formula; symmetry; system; functional; remark; result
wurtzite ZnO; P63mc; N on O's site, charge -1, C3v symmetry, local vibrational mode: the 2nd highest of 3, mainly a stretch of Zn-N; DFT-r2SCAN; its lab check passed, but had no case like this; "harmonic vibrational frequency 627 cm-1; harmonic vibrational frequency with the defect's ¹⁴N replaced by ¹⁵N 610 cm-1"
the reaction SiCl2I* → SiCl2* + I* on Si-terminated C49-TiSi2(021) (axes a < c < b); -; -; harmonic transition-state theory on r2SCAN+rVV10//rev-vdW-DF2; "the same calculation in rev-vdW-DF2 missed its lab check on barriers; the surface itself rearranges; a bond is so stretched that an adsorbate may be little more than its pieces"; "log10 of the forward rate constant in s⁻¹ at 200 °C 9.6; log10 of the forward rate constant in s⁻¹ at 300 °C 10.3; log10 of the forward rate constant in s⁻¹ at 400 °C 10.7"
hexagonal lanthanum(III) oxide; -; vacant La site (Vac_La), total spin moment of 0 μB in the -1 charge state and 1 μB in the -2 charge state, with a metastable structure in the -2 charge state; DD-r2SCAN; "a lower electronic state was found; one charge is never the lowest (negative U); the carrier changes its orbital on the way; one vibration describes it poorly; the host also self-traps holes; such barriers missed their lab check, and real ones can be far lower"; "classical hole-capture energy barrier from the crossing of the configuration-coordinate curves, initial charge -2 0.04 eV; hole capture barrier from Marcus theory (initial charge state -2) 0.04 eV"
gas-phase insertion reaction of SiH2 with MoO2Br2 giving MoO2(SiH2Br)Br; -; -; PW6B95-D3(BJ)//ωB97X-D3(BJ); the same calculation in ωB97M-V missed its lab check on activation energies; 298 K enthalpy of the transition structure for elementary step 2 of 2 on the singlet PES relative to infinitely separated reactants -171.9 kJ mol⁻¹
Mg/Ge co-substituted wurtzite AlN with cation-site fractions of 4.17% Mg and 4.17% Ge; -; unstressed single-domain crystal, disorder represented by a single Al44Mg2Ge2N48 quasirandom cell; r2SCAN+rVV10; not checked against measurements; "stress-form piezoelectric constant (e33) 1.48 C/m2; stress-form piezoelectric constant (e31) -0.59 C/m2; stress-form piezoelectric constant (e15) -0.32 C/m2; effective piezoelectric stress coefficient e31,f of a clamped film -1.01 C/m2"
Si2N2O; Cmc21; C on N's site next to a vacancy of N, charge -1, spin 1/2, about C1 symmetry, nucleus: C with 3 Si at 1.76 Å, part of the defect, 3.06 Å from the atom with the most spin; DFT-HSE06; -; "¹³C hyperfine tensor eigenvalue with the smallest absolute value -3.15 MHz; intermediate-magnitude principal value of the ¹³C hyperfine tensor -3.63 MHz; principal ¹³C hyperfine coupling constant of largest magnitude -4.94 MHz; core contribution to A_iso(¹³C) 0.82 MHz"
gas-phase dissociation ZrCp(OH)3 → Zr(OH)3 + Cp; -; -; PBE0-D3(BJ)//ωB97X-D3(BJ); not checked against measurements; dissociation energy at 0 K 3.86 eV
added ruthenium atom in amorphous SiOₓ at x = 1.5; -; charge state 0, averaged over cells; HSE06 on r2SCAN geometries; "not checked against measurements; the glass is a bond-switching model; an electronic state is unsure; may be too low, as a lower state was found"; migration energy barrier to a distance of 10 Å, referenced to the lowest site 4.26 eV
reaction cyclo[CH(SiCl2)CHCHCHCH]* → (Cp)* + SiCl2* on Ni/Si-terminated NiSi(010) (axes b < a < c); -; -; harmonic transition-state theory on r2SCAN+rVV10//rev-vdW-DF2; the same calculation in rev-vdW-DF2 missed its lab check on barriers; "log10 of the forward rate constant in s⁻¹ at 200 °C 2.4; log10 of the forward rate constant in s⁻¹ at 300 °C 4.2; log10 of the forward rate constant in s⁻¹ at 400 °C 5.5; log10 of the reverse rate constant in s⁻¹ at 300 °C, per site at unit coverages 1.2"
the gas-phase dissociative ionization e⁻ + Ga(NH2)3 → Ga(NH2)2 + NH2⁺ + 2 e⁻; -; -; ωB97M-V//ωB97X-D3(BJ); not checked against measurements; 0 K thermochemical threshold energy 14.93 eV
*CHCHC(O)CCHC + *O → *CCHC(O)CCHC + *OH on Mo(110); -; -; RPBE//rev-vdW-DF2; not checked against measurements; energy change of the surface reaction, each species adsorbed on its own 0.78 eV
amorphous In-Ga-Zn-O (In:Ga:Zn = 1:3:2); -; O atom (bonded to 1 In and 2 Ga at 1.85 to 2.23 Å), pristine, quenched model 2; DFT-r2SCAN; "such values missed their lab check; a learned potential made the glass"; "¹⁷O quadrupole coupling C_Q (eQV_zz/h) 4.84 MHz; EFG tensor asymmetry 0.41"
model SiOCH (amorphous SiO2, methylated, Si-CH3: 2.8/nm², OH: 1.4/nm²) after the step MoCl5 + O-H* → O-MoCl4* + HCl; -; reaction MoCl4* + H2 → MoHCl3* + HCl, 1.45 nm² supercell; HSE06-D3(BJ)//r2SCAN+rVV10; "not checked against measurements; from a constrained structure, not a true saddle; one patch of a glass that a learned potential made; the reference surface relaxed to a lower form; the slab may have a lower form"; "reaction barrier from the adsorbed state 0.61 eV; apparent activation energy relative to the separated reactants 0.56 eV"
180° ferroelectric domain wall lying in the (31-40) plane of wurtzite BeO; -; stepped IDB* (a kink each 3½ cells), propagating through movement of those kinks, under +4% c-plane biaxial strain; DFT-r2SCAN; not checked against measurements; "domain wall energy per unit area 199.9 mJ/m²; domain-wall migration barrier per unit area 118.7 mJ/m²; polarization jump across the domain wall 227.6 μC cm⁻²"
tetragonal (P42/nmc) ZrO2 with Gd on 3.12% of the cation sites and Ta on 3.12% of the cation sites; -; stress-free, one quasi-random Zr30GdTaO64 cell; DFT-HSE06; not checked against measurements; "short lattice constant of the pseudocubic cell 5.081 Å; length of the middle pseudocubic axis 5.085 Å; longest edge of the pseudocubic cell 5.217 Å"
SiO2/Ge(001) interface; -; "Ge atom (bonded to 1 H at 1.53 Å, 1 O at 1.78 Å and 2 Ge at 2.44 to 2.45 Å; 0.7 Å into the Ge from the interface) in a stack"; r2SCAN ΔSCF on HSE06 geometries; "atoms' shifts narrowly missed their lab check; one small model of the interface"; core-level shift (CLS) of Ge 2p from its mean binding energy at interior sites of the germanium layer 0.53 eV
AlH adsorbed on the Ru(0001) surface; -; -; rev-vdW-DF2; this method missed its lab check; formation energy referenced to solid aluminum and H2 gas -1.24 eV
BH2Cl adsorbed on Cu(111); -; -; RPBE//rev-vdW-DF2; the same calculation in rev-vdW-DF2 missed its lab check; "E_ad (negative = bound) -0.25 eV; formation energy E_f with respect to gaseous BH3, HCl and H2 -1.13 eV"
YB2C2; P4/mbm; r2SCAN structure; r2SCAN + spin-orbit coupling; -; Fermi velocity averaged over the Fermi surface 8.23 ×10⁵ m/s
the aqueous equilibrium [Bi(H2O)8]³⁺ + C2H4NO2⁻ ⇌ [Bi(C2H5NO2)(OH)(H2O)3]²⁺ + 4 H2O; -; ligand, in any protonation state: glycinate; ωB97M-V/SMD//B3LYP-D4 with 12 explicit outer waters plus a DLPNO-CCSD(T) correction found without them; "the same calculation in ωB97M-V/SMD missed its lab check; the method's mean absolute error on like measurements is 2.3 log units"; log stability constant (log₁₀ K) at 25 °C 13.1
surface reaction MoO2(NH2)Br2(ads) → MoO2(HBr)(NH)Br(ads) on Mo/N-terminated β-Mo2N(001); -; -; rev-vdW-DF2; "this method missed its lab check; the top lies below the separated reactants or products"; E_a from the adsorbed reactant 1.54 eV
OH⁻ attack on a Si(NH2)3-NHBH2 cluster representing SiBN with Si–N bond rupture in aqueous medium; -; 3 added explicit waters, c(etchant) = 1 mol/L, along the associative path; r2SCAN-D4/SMD//B3LYP-D4; "this method missed its lab check; the change with temperature is unreliable; ωB97M-V's Si-N barriers are far below those from measured etch rates"; log10 of the reaction rate per bond in 1/s from the Eyring equation at 80 °C with 1 M etchant 1.9
free pair of neutral boron and titanium atoms; -; for the lowest-energy unrestricted determinant found; scalar-relativistic CCSD(T); unlike r2SCAN's; "difference between the numbers of majority- and minority-spin electrons at 0.15 Å 1; difference between the numbers of majority- and minority-spin electrons at 0.2 Å 1"
unsupported (100) nanosheet comprising 6 cationic layers of orthorhombic Pca21-ZrO2; -; polar axis [001], H2O-covered surfaces (1 H2O/26 Å² each); r2SCAN+rVV10; "the same calculation in HSE06 missed its lab check; sensitive to the arrangement of H; the k-mesh can miss a band edge"; IE from the bulk valence band edge (two-face mean) 7.17 eV
tungstic oxide; P2_1/c, #14; Mg interstitial defect (Mg_i); r2SCAN with HSE06 band edges; "a lower state may be missing; a further charge may be stable"; "max. stable charge state q 2 e; lower limit of the stable charge states 0.00 e"
clean α-Al2O3(0001); -; "surface Al atom (bonded to 3 O, and to Cl of the adsorbate; 0.4 Å above the adsorbate-free surface's top heavy atom; one of 2 alike) beside the adsorbed product of the step HfCl3* → HfCl2* + Cl* (earlier: HfCl4 dissociates at its bond to Cl), surface concentration Γ = 0.73 nm⁻²"; r2SCAN+rVV10; the product may have lower forms; "distance from Al to its nearest bonded O neighbour 1.69 Å; largest bond length d(Al–O) 1.80 Å; length of the Al-Cl bond to the adsorbed species 2.27 Å"
bare W(110); -; "bis(ethylbenzene)molybdenum adsorbed on a full inhibitor layer of acetic acid (bound by AcOH → C2H3O2* + ½ H2; 7.4 per nm²), 1.48 nm² cell, gas at 10 Pa"; transition-state theory on rev-vdW-DF2//r2SCAN+rVV10; "not checked against measurements; with estimated vibrations"; common logarithm of the fraction of sites occupied by the intact molecule at equilibrium at 250 °C, disregarding reactions -9.4
gaseous Zr(NMe2)(OH)2⁻; -; singlet, anion of: (dimethylamido)dihydroxozirconium; ωB97X-D3(BJ); more diffuse functions might bind the anion more; "d(Zr–N) 2.058 Å; central atom–ligand distance d(Zr–O) 1.978 Å; N-Zr-O bond angle 112 deg; angle subtended at Zr by two O atoms 136 deg"
Al2O3 on Si(001); -; "O atom (bonded to 2 Si at 1.65 to 1.66 Å with an angle of 148°; 0.2 Å into the Si from the interface) in a stack"; HSE06 ΔSCF; "atoms' shifts narrowly missed their lab check; one small model of the interface; includes this model's interface dipole"; O 1s BE shift (reference: mean peak position inside the amorphous Al2O3 film) -0.29 eV
beta-trisilicon tetranitride; -; Y replacing Si (Y_Si), ground-state configuration in each charge state; DD-r2SCAN; "the supercell may bias an open shell's anisotropy; not checked against measurements"; "algebraically smallest eigenvalue of P_ij, the elastic dipole tensor, in the +1 charge state with E_F at the valence-band edge (positive if the crystal expands) 2.5 eV; middle principal elastic dipole moment at charge +1, Fermi level at VBM (sign convention: positive expands the crystal) 3.7 eV; maximum principal elastic dipole, charge +1, E_F − E_VBM = 0 (positive for expansion) 33.5 eV"
CH3CHNC(CH3)NC(CH2)CH3 adsorbed at the Ni-terminated (100) face of δ-Ni2Si, with axes b < a < c; -; -; detailed balance with unit sticking on r2SCAN+rVV10//rev-vdW-DF2; the same calculation in rev-vdW-DF2 missed its lab check on binding energies; "log₁₀ of the desorption rate coefficient in s⁻¹ at 200 °C -15.8; log₁₀ of the desorption rate coefficient in s⁻¹ at 300 °C -9.3; log₁₀ of the desorption rate coefficient in s⁻¹ at 400 °C -4.9"
SnLi; P2/m, #10; at the r2SCAN equilibrium geometry, lattice constants ordered b < a < c; r2SCAN + Boltzmann transport with a constant mean free path; "this method missed its lab check; the bands' parts of the mean Hall coefficient nearly cancel, so unequal scattering could change even its sign; so anisotropic that a polycrystal's value can lie far from the mean"; "Hall carrier density at 295 K from the absolute value of the average Hall coefficient 5.91 ×10²² cm⁻³; Hall mobility per nm of mean free path at 295 K 0.774 cm²/Vs"